First-principles data

* Y3Cu2Ga [Cmcm]: DFT (r2SCAN) volume 22.3 Å³ per atom
* (01-18)-oriented Li3Rh2Bi2 surface [R3m]: DFT (r2SCAN) surface energy 0.77 J/m²
* BaCdSbF [P4/nmm]: HSE06+D3 energy of formation -1.99 eV per atom
* SrCu2Al3 [P6/mmm]: r2SCAN+rVV10 volume 17.8 Å³ per atom
* Mg5Rh6Ge [Immm]: DFT (r2SCAN) bulk modulus 141 GPa
* orthorhombic antiperovskite Ca3AsN: DFT (r2SCAN) calculated band gap 1.26 eV
* Sc7Rh2Te2 [Imm2]: DFT (r2SCAN) calculated band gap 0.00 eV
* Ag2CuAsSe4 [I-42m], neutral vacancy on the Ag sublattice (V(Ag)), Ag-rich: r2SCAN+rVV10 defect formation energy 0.21 eV
* Cd4OF6 [P4_2/nmc]: DFT (r2SCAN) net moment 0.00 μB per atom
* VRu15B24 [P3m1]: DFT (r2SCAN) shear modulus 196 GPa, Young's modulus 485 GPa
* NiCdBi [F-43m]: r2SCAN+rVV10 density 10.21 g/cm³, energy above competing phases 43 meV/atom, cohesive energy 2.90 eV/atom, states at Fermi level 0.37 per eV per atom
* Pb5Zr3Ti2O15 [Cm], Co at the Ti position (Co(Ti)): the study of a defect (r2SCAN, against HSE06's band edges) defect's formation energy in mid-gap, under the growth that favours it 0.32 eV
* LaYTe3 [Fddd]: hybrid DFT (HSE06) calculated least direct gap 1.44 eV, density 5.35 g/cm³, energy above competing phases 49 meV/atom
* hcp Co [P63/mmc]: DFT (r2SCAN) elongation of the equilibrium shape 1, flatness of the equilibrium shape 1.04, share of the equilibrium shape on its main form of face 40 %, mean surface energy of the equilibrium shape 2.412 J/m², formation energy of a 5 nm particle 0.231 eV per atom, sphericity of the equilibrium shape 0.95 [measured: mean surface energy = 2.1 J/m² (β (HCP))]
* WSi15N32 [R-3]: DFT (r2SCAN) (remark: the magnetic order is undecided) largest atomic moment 0.89 μB, magnetisation 0.06 T, lead of parallel spins over the best other order 0.0 meV per magnetic atom
* GaSiTe [R-3m]: the RPA on parting layers (on PBEsol's orbitals, with r2SCAN+D4's spacing and relaxation) exfoliation energy by the RPA 14.6 meV/Å²